## AgTaW$_2$ (#35)
r2SCAN results
enthalpy of formation: 0.2 eV atom⁻¹

## CoAgCu (#156)
MACE-MPA-0 (machine-learned potential) results
remark: not the ground state
enthalpy of formation: 0.3 eV atom⁻¹

## Mo$_2$Pt$_3$ (#164)
SCAN results
remark: doubtful: it includes the strain energy of another functional's geometry
enthalpy of formation: 0.1 eV atom⁻¹

## LiPO3 (R3m)
r2SCAN+D3(BJ) results
enthalpy of formation: -2.2 eV atom⁻¹
experimental value: LiPO3 (monoclinic, P2/c): formation enthalpy = -1254.8 kJ/mol (298 K)

## Ga2TeSe (P3m1)
LDA results
enthalpy of formation: -0.4 eV atom⁻¹

## Hf$_6$AlSiC$_4$ (#187)
PBEsol results
enthalpy of formation: -0.9 eV atom⁻¹

## Sr$_2$CrOF$_6$ (#9)
PBE+U results
enthalpy of formation: -3.5 eV atom⁻¹

## Si$_2$P$_2$O (#36)
SevenNet-l3i5 (machine-learned potential) results
enthalpy of formation: -0.8 eV atom⁻¹

## In$_2$NP (#156)
PBEsol results
enthalpy of formation: 0.1 eV atom⁻¹

## CoAs (#186)
PBEsol results
enthalpy of formation: 0.0 eV atom⁻¹
experimental value: CoAs (Pnma): formation enthalpy = -0.295 eV/atom

## MnFe$_2$PtPd$_8$ (#25)
r2SCAN results
remark: doubtful: it includes the strain energy of another functional's geometry
enthalpy of formation: -0.3 eV atom⁻¹

## InGa$_3$PAs$_3$ (#25)
PBE results
enthalpy of formation: -0.3 eV atom⁻¹

## Ba$_4$MgZr$_5$O$_{15}$ (#65)
r2SCAN results
enthalpy of formation: -3.4 eV atom⁻¹

## YAlO3 (I4/mcm)
revPBE results
remark: doubtful: it includes the strain energy of another functional's geometry
enthalpy of formation: -3.3 eV atom⁻¹
experimental value: YAlO3 (perovskite, Pnma): formation enthalpy = -1813.4 kJ/mol, or -3.7589 eV/atom (298 K)

## Si$_2$CO$_6$ (#5)
MACE-MPA-0 (machine-learned potential) results
enthalpy of formation: -2.3 eV atom⁻¹

## RbTlBi$_2$O$_4$ (#5)
PBE results
enthalpy of formation: -1.2 eV atom⁻¹

## GeBiSb3S7 (P3m1)
LDA results
enthalpy of formation: -0.4 eV atom⁻¹

## Pb$_2$HfTiO$_6$ (#123)
PBEsol results
remark: doubtful: it includes the strain energy of another functional's geometry
enthalpy of formation: -2.5 eV atom⁻¹

## HgO (#44)
PBE+D3(BJ) results
enthalpy of formation: -0.2 eV atom⁻¹
experimental value: HgO (Pnma): formation enthalpy = -0.471 eV/atom (298 K)

## AuCuSn (I4/mmm)
PBE results
enthalpy of formation: -0.1 eV atom⁻¹

## LuYSi2O7 (C2/c)
PBEsol results
enthalpy of formation: -3.3 eV atom⁻¹

## CuAu-I-type Ga$_2$AsSb
SCAN results
enthalpy of formation: -0.2 eV atom⁻¹

## Mg$_3$Zn$_3$STe$_5$ (#156)
PBEsol results
enthalpy of formation: -0.7 eV atom⁻¹

## BaGe (Cmcm)
r2SCAN results
enthalpy of formation: -0.7 eV atom⁻¹